* Cr3Si [Fm-3m], (110) surface, 4.0 Å film: DFT (PBE) (remark: doubtful) net magnetization 0.51 μB per atom
* L12 AlCo3: DFT (PBE) net magnetization 0.95 μB per atom
* AlB2 (aluminium diboride), film with its surfaces parallel to the (11-20) planes, about 8 Å thick, with Mn for the outermost Al: DFT (PBEsol) net magnetization 0.28 μB per atom
* VAlBi [P3112], (0001) surface, 12.1 Å film: DFT (PBE) (remark: doubtful) net magnetization 0.17 μB per atom
* V2TiHfO8 [Cm, No. 8]: r2SCAN meta-GGA net magnetization 0.17 μB per atom
* AgNi, film with its surfaces parallel to the (110) planes, about 8 Å thick, with Au for the outermost Ag: WC net magnetization 0.19 μB per atom
* (11-20) CuPtCo surface [P3m1, No. 156], 5.3 Å film: r2SCAN meta-GGA net magnetization 0.75 μB per atom
* GaFe3, film with its surfaces parallel to the (111) planes, about 8 Å thick, with Ni for the outermost Fe: DFT (PBE) net magnetization 1.09 μB per atom
* CoFeSi2 [P2_1, No. 4]: DFT (PBE) net magnetization 0.25 μB per atom
* CrFeNiCu [P4mm], (110) surface, 5.2 Å film: DFT (PBEsol) (remark: doubtful) net magnetization 1.22 μB per atom
* CsCl-type CoSi [Pm-3m], (110) surface, 9.7 Å film: DFT-LDA net magnetization 0.12 μB per atom
* (11-20) ordered FeSe0.5Te0.5 surface [P-6m2, No. 187], 5.8 Å film: DFT (PBEsol) net magnetization 0.82 μB per atom
* (0001) hcp cobalt metal surface, 18.1 Å film: DFT (PBE) net magnetization 1.60 μB per atom
* (10-11) NiFe2 surface [P-3m1, No. 164], 5.9 Å film: DFT (PBE) net magnetization 2.07 μB per atom
* PdMnGe, film with its surfaces parallel to the (10-10) planes, about 10 Å thick, with Ni for the outermost Pd: DFT (PBEsol) net magnetization 1.20 μB per atom
* (11-20) Mo2Fe surface [P-3m1, No. 164], 8.7 Å film: PW91 net magnetization 0.83 μB per atom
* VMn2AlO6 [R3]: r2SCAN meta-GGA (remark: not the ground state) net magnetization 1.00 μB per atom
* Cr, (111) film, about 7 Å thick, with Mn for the outermost Cr: HSE06 hybrid DFT (remark: doubtful) net magnetization 0.50 μB per atom
* CuO, (101) film, about 8 Å thick, with Se for the outermost O: DFT (PBEsol) net magnetization 0.05 μB per atom
* O'3-sodium nickel dioxide: HSE06 hybrid DFT net magnetization 0.25 μB per atom
* CoNiAl2 [P4/mmm], (110) surface, 6.1 Å film: DFT (PBE) net magnetization 0.05 μB per atom
* CsVAs2Te7 [C2], (100) surface, 15.9 Å film: DFT (PBE) net magnetization 0.12 μB per atom
* InBiMnTe4 [R3m, No. 160]: DFT-LDA net magnetization 0.66 μB per atom
* Au2Ti [I4/mmm, No. 139]: AM05 net magnetization 0.01 μB per atom